First-principles data

## amorphous HfO2 with 6.7 OH/nm², trichloro(cyclopentadienyl)hafnium adsorbed on a full inhibitor layer of acetic acid (bound by AcOH + OH* → C2H3O2* + H2O; 6.7 per nm²), lateral cell area 1.19 nm², under 10 Pa of gas
transition-state theory on optB88-vdW//r2SCAN+rVV10 results
remark: not checked against measurements; one patch of a glass that a learned potential made; with estimated vibrations
lg θeq for molecular adsorption at 250 °C, with no reactions considered: -5.0

## clean Cu(111), tricarbonyl(1,3-cyclohexadiene)ruthenium adsorbed on a full inhibitor layer of pyridine (bound by pyridine → C5H4N* + ½ H2; 4.7 per nm²), less one molecule per cell,, lateral cell area 1.48 nm², under 10 Pa of gas
transition-state theory on rev-vdW-DF2//r2SCAN+rVV10 results
remark: not checked against measurements; with estimated vibrations
lg θeq for molecular adsorption at 250 °C, with no reactions considered: -9.5

## amorphous MoO3 with 4.1 OH per nm² (a model of molybdenum's native oxide), carrying the product of O-H* + Ru(EtCp)2 → O-Ru(EtCp)* + EtCpH, H2 adsorbed, lateral cell area 1.46 nm², under 10 Pa of gas
transition-state theory on rev-vdW-DF2//r2SCAN+rVV10 results
remark: not checked against measurements; one patch of a glass that a learned potential made; the reference surface relaxed to a lower form
lg θeq for molecular adsorption at 250 °C, with no reactions considered: -7.3

## clean Ru(0001), tricarbonyl(trimethylenemethane)ruthenium adsorbed on a full inhibitor layer of (3-aminopropyl)triethoxysilane (bound by APTES → SiC9H22NO3* + ½ H2; 1.3 per nm²), lateral cell area 1.57 nm², under 10 Pa of gas
transition-state theory on rev-vdW-DF2//r2SCAN+rVV10 results
remark: not checked against measurements; it binds more strongly between the inhibitors; with estimated vibrations
lg θeq for molecular adsorption at 250 °C, with no reactions considered: -9.9